With Boltzmann equation in r2SCAN+rVV10, we obtain for ZnSnN2 (space group P-4m2) (temperature: 300) an average κ_lat (r2SCAN+vdW, 300 K) of 66.2 W m-1 K-1, a worst-direction phonon thermal conductivity kph at 300 K (Boltzmann transport, r2SCAN) of 57.49 W m-1 K-1, a κL anisotropy (max/min) at 300 K from the r²SCAN phonon BTE of 1.23, a mean fractional phonon linewidth at T = 300 K from r²SCAN Boltzmann transport calculations of 0.34 % and a proportion of κL due to wave-like phonon tunnelling at 300 K (Boltzmann equation, r2SCAN) of 0.12 %.
Calculations on NaCu2SbSe4 (space group I-42m) with HSE06 hybrid DFT yield a calculated band gap of 1.1 eV.
With r2SCAN+U, we obtain for InV7O18 (space group P1) a modulus of rigidity of 10 GPa and a tensile modulus of 25 GPa.
Calculations on CsMgBi (space group P2_13) with r2SCAN meta-GGA yield a D_calc of 4.78 g/cm3, an energy relative to competing phases of 151 meV/atom and an energy of cohesion of 2.04 eV per atom.